PtReTi3 (#107) was studied in PBEsol, where its net magnetic moment μ equals 0.00 Bohr magnetons per atom.

MgN2W (#160) was studied in AFQMC on cohesion (against r2SCAN), where its change in cohesive energy on going from DFT to auxiliary-field QMC equals 0.27 eV per atom.

CoMoNiS4 (#156) was studied in r2SCAN+rVV10, where its V/N equals 15.4 Å3/atom.

Within HSE06, LaNi6Cr7O18 (R-3) is found to have a calculated minimum direct band gap of 4.47 eV, a density ρ of 5.96 g cm⁻³ and a formation energy with respect to competing phases of 63 meV per atom.

Within r²SCAN, SrCdInBi2 (R-3m) is found to have a net magnetic moment μ of 0.00 Bohr magnetons per atom.

The (11-20) surface of Zr3O (R-3c) was studied in r²SCAN, where its E_surf equals 1.92 J/m^2.

Within r2SCAN+U, O6OsScTi (#1) is found to have a V/N of 10.8 Å3/atom.

As2Li2Mg (#12) was studied in r2SCAN+rVV10, where its V/N equals 17.2 Å3/atom.

Ag2O5Si (#12) was studied in r²SCAN, where its largest site-resolved magnetic moment equals 0.57 Bohr magnetons, its net magnetization equals 0.00 T and its ferromagnetic stabilization energy relative to the lowest competing magnetic order equals -3 meV per magnetic atom.

N6TaTi2V (#146) was studied in r²SCAN, where its heat of formation equals -1.18 eV per atom.

BiLaOSSe (#129) was studied in r²SCAN, where its heat of formation equals -1.96 eV per atom.

Li5Nb6O18 (2-10) (#1) was studied in r²SCAN, where its E_surf equals 0.79 J/m^2.

Within r2SCAN+rVV10, NiGaSbS4 (Pm) is found to have a density ρ of 4.19 g cm⁻³, a formation energy with respect to competing phases of 17 meV per atom and a crystal binding energy relative to isolated atoms of 3.84 eV per atom.

F31Fe9 (#1) was studied in HSE06, where its V/N equals 13.4 Å3/atom.

Li2NNi (#191) was studied in r²SCAN, where its V/N equals 10.7 Å3/atom.

BaPd6S6Se2Ti (#148) was studied in r²SCAN (remark: the magnetic order is undecided), where its largest site-resolved magnetic moment equals 0.73 Bohr magnetons, its net magnetization equals 0.00 T, its unsigned degree of spin polarisation at EF equals 0.00 % and its ferromagnetic stabilization energy relative to the lowest competing magnetic order equals -1 meV per magnetic atom.

BaCu2 (P6/mmm) was studied in the learned potential PET-MAD, at its own relaxed structure and not DFT's, where its volume after relaxation with a machine learning potential equals 23.95 Å3/atom, its formation energy from a machine learning potential at its own optimized geometries equals 0.004 eV per atom and its formation energy with respect to competing phases, with relaxations and energies from the same ML interatomic potential equals 52 meV per atom.

Sr3BiMnFeTa2O12 (Cc) was studied in r²SCAN, where its shear modulus μ equals 62 GPa and its E-modulus equals 159 GPa.

Within r²SCAN, Ti3N4 (titanium(IV) nitride) (#12) is found to have a V/N of 10.6 Å3/atom.

Within PBEsol+DMFT at 600 K with a fixed double counting, Co3Er2Fe14 (#166) (double counting: fixed, kelvin: 600) (remark: 4f levels left out) is found to have a DMFT magnetic-ion character of the band-edge states (lesser of the two edge values, 0 if there is no gap or a broad band defines it) of 0.00 %.

Within PBEsol+DMFT at 600 K with a fixed double counting, Al7Li8Si8Ti (#216) (double counting: fixed, bands: pbesol, kelvin: 600) is found to have a DMFT magnetic-ion character of the band-edge states (lesser of the two edge values, 0 if there is no gap or a broad band defines it) of 0.00 %.

AsCrSe4Zr2 (#156) was studied in r2SCAN+rVV10 (remark: the magnetic order is undecided), where its net magnetic moment μ equals 0.36 Bohr magnetons per atom.

AgSbTe (#164) was studied in r2SCAN+rVV10, where its bulk modulus K equals 44 GPa.

AlGdO2 (#147) was studied in r²SCAN, where its heat of formation equals -3.00 eV per atom.